DFT results

CuVF6 (R-3) by GAM (remark: doubtful) → average electron effective mass 2.13 m_0
fcc argon by r2SCAN+D3(BJ) → Voigt–Reuss–Hill shear modulus 1.90 GPa, VRH-averaged elastic modulus E 4.74 GPa, elastic tensor component C11 4.65 GPa, elastic tensor component C12 2.41 GPa, elastic tensor component C44 2.69 GPa [measured: shear modulus = 1 GPa (solid, 76.8 K, Hill average of single-crystal elastic constants), Young's modulus = 2.6 GPa (solid, 76.8 K, Hill average of single-crystal elastic constants), C11 = 2.77 GPa (solid, single crystal, 80 K), C12 = 2.39 GPa (fcc, 10 K), C44 = 1.17 GPa (fcc, single crystal, 82 K, Brillouin scattering)]
Cd6TeS5 (P31m) by Stillinger-Weber (force field) → incompressibility 58 GPa
CuSn2Te3 (Immm), +3.6% uniaxial strain along [100] by DFT-PBEsol → atomic volume 26.9 Å3/atom
Pd5Ag2Te (I4mm) by PBEsol+DMFT → largest long-lived d-shell local moment in the paramagnetic state 0.030 μ_B, maximum short-time (τ = 0) d-shell moment 0.626 μ_B, mass enhancement factor 1.043
V3In (P63/mmc) by vdW-DF3-opt2 → atomic volume 15.3 Å3/atom
Zr2SnSSe5 (Cm) by r2SCAN+D3(BJ) → minimum first-shell distance around S 2.536 angstrom, d_max from S to its first coordination shell 2.663 angstrom
Ge5SSe4 (I4/m) by PET-OMat-S (machine-learned potential) → E_f -0.20 eV atom⁻¹
dimagnesium titanate (Mg2TiO4) (Imma), at 8 GPa by DFT-PBEsol → theoretical Eg (direct) 3.448 eV
RaBi2O6 (P-31m) by DFT-PBEsol → atomic volume 18.0 Å3/atom
Cs2Te5 (C2/m) by revTPSS → E_f -0.60 eV atom⁻¹
zinc diselenide (ZnSe2) (Fm-3m) by DFT-r2SCAN → cell parameter a 6.354 angstrom, calculated density 5.782 g cm⁻³, average nearest-neighbor distance 2.751 angstrom
HgZn3STe3 (R3m), +1.5% biaxial strain in the (0001) plane by Stillinger-Weber (force field) → atomic volume 27.5 Å3/atom
Fe5Cd (Cmmm) by MACE-MPA-0 (machine-learned potential) → E_f 0.24 eV atom⁻¹
Zr3NbN (Pm-3m) by DFT-HSE06 → theoretical E_gap 0.00 eV
Mn2Au3Al (P4mm) by DFT-r2SCAN → theoretical E_gap 0.00 eV
TiFe3Al2 (P4/mmm), -3.6% biaxial strain in the (001) plane, other dimensions held by MS2 → total magnetic moment per atom 0.21 μ_B/atom
InAlS3 (Pm-3m) by MS-PBEl (remark: doubtful) → density of states within about 0.2 eV of the Fermi energy 0.937 states/eV per atom
Y2Ga2Sn2N (I4/mmm) by DFT-PBEsol → atomic volume 20.9 Å3/atom
Al3N2Sb (Immm) by DFT (LDA) (remark: doubtful: it relaxed to a cell whose proportions differ from the given one's by over 8%) → theoretical E_gap 0.00 eV
Ba3CaTe4 (P4/mmm) by HSEsol → theoretical Eg (direct) 2.138 eV
InAl2As3 (Cm), Cm order by DFT-PBEsol → average electron effective mass 0.07 m_0
Sr2CrNbO6 (C2/m), spins alternating (110) planes by mTASK → highest spin moment of any atom 2.972 μ_B
TaW3S4Se4 (Imm2) by rVV10 → lowest Γ-point phonon frequency excluding acoustic modes (imaginary reported as negative) 19.80 cm^-1